Within r2SCAN, K$_2$TeBrF$_6$ (space group Fm-3m) is found to have an average volume per atom of 23.6 A^3/atom.
SnSi$_4$C$_5$ (space group R3m) (+1.5% uniaxial strain along [11-20]) was studied in PET-OMat-S (machine-learned potential), where its strain-induced change in total energy equals 2.923 meV/atom and its applied uniaxial stress (σ > 0 for tension) equals 5.314 GPa.
Within PBEsol+U, AuLiF$_2$ (space group P4/mmm) is found to have a theoretical bandgap of 0.00 eV.
Within PBE, a sheet of LaOBiS$_2$ (+3% biaxial strain in its plane) is found to have a strain-induced change in total energy of 17.96 meV/atom and a mean normal membrane stress (tension positive) of 5.633 N/m.
TiHfSn$_2$O$_6$ (space group Amm2) (+2.4% uniaxial strain along [001], other dimensions held) was studied in PBEsol, where its reciprocal of the direction-averaged inverse hole effective mass equals 0.509 m_e, its strain-induced change in total energy equals 2.930 meV/atom and its applied uniaxial stress (σ > 0 for tension) equals 3.267 GPa.
Within MACE-MPA-0 (machine-learned potential), Al$_2$Cu$_3$Ru$_3$ (space group R-3m) is found to have an average volume per atom of 13.6 A^3/atom.
Cd$_3$HgS$_2$Se$_2$ (space group Pmm2) was studied in PBEsol, where its enthalpy of formation equals -0.48 eV per atom.
Within PET-OMat-S (machine-learned potential), Au2ZnSnSe4 (space group I-42m, tetragonal) is found to have an average volume per atom of 27.0 A^3/atom.
Within PBEsol, Nb$_4$Ta$_2$Se$_{15}$ (space group Cm) is found to have an average volume per atom of 25.9 A^3/atom.
ScNbPS2 (space group R3m) (-1% biaxial strain in the (0001) plane) was studied in PBE+D3(BJ), where its ε$_{zz}$ (z normal to the (0001) plane) equals 0.604 %.
CrMoLi$_4$O$_8$ (space group Amm2) was studied in MACE-MPA-0 (machine-learned potential) (remark: without LO-TO splitting), where its highest-frequency Γ mode without LO–TO splitting equals 890 1/cm.
Within PBE, ScYTi$_2$O$_6$ (space group P3m1) is found to have a magnetic moment per atom of 0.20 μB/atom.